DFT results

compound & symmetry & system & functional & remark & result \\
\hline
orthorhombic SnGeSi4 & Imm2 & (010)-oriented surface, 4.0 Å film, hydrogen-capped & LDA & - & ionization potential 4.94 eV \\
tetragonal ordered HfGe0.5Si0.5O4 & I-4 & neutral silicon on the hafnium site (site 2 of 2), 24-atom cell, from the pure elements & r2SCAN & doubtful: it includes the strain energy of another functional's geometry & formation energy 7.58 eV \\
orthorhombic ordered Hg0.8Zn0.2Te & Imm2 & - & Stillinger-Weber (force field) & - & lowest optical phonon at the zone centre (negative if imaginary) 32.70 cm⁻¹ \\
Ga2Al4Se3S3 & - & 2D sheet & LDA & - & electron affinity 3.95 eV \\
trigonal NbTaHfC3 & P3m1 & - & PBE & - & lattice constant a 3.207 Å; lattice constant c 7.840 Å \\
monoclinic ordered In0.75Al0.25P & Cm & (010)-oriented surface, 6.2 Å film & r2SCAN+rVV10 & - & electron affinity 4.66 eV \\
cotunnite-type BaH2 & - & yttrium dopant on a barium site, 1 in 8 & HSE06 & - & theoretical widest gap near the Fermi level 2.882 eV; theoretical gap between filled and empty levels 0.291 eV; largest spin moment on one atom 0.040 μB \\
tetragonal ordered CsIn0.5Al0.5BrCl2 & I4/mmm & - & HSE06 & - & theoretical band gap 3.05 eV \\
Ti2Mo2CN & I-4m2 & - & LDA & doubtful: it includes the strain energy of another functional's geometry & formation energy -0.83 eV per atom \\
rhombohedral Mo2Hf2C3 & R3m & neutral hafnium on the molybdenum site (3-fold site), 28-atom cell, from the pure elements & PBE & - & formation energy -0.83 eV \\
cubic SrF2 & Fm-3m & Ba substituting for Sr, 1 in 8 & PBEsol & - & theoretical widest gap near the Fermi level 6.772 eV; theoretical gap between filled and empty levels 6.772 eV \\
FeB-type NiY & - & (010)-oriented surface, 4.1 Å film & PBEsol & - & mean distance to the nearest neighbour 2.454 Å; distance between the film's outermost nuclei 2.079 Å; shortest distance between two atoms 2.287 Å \\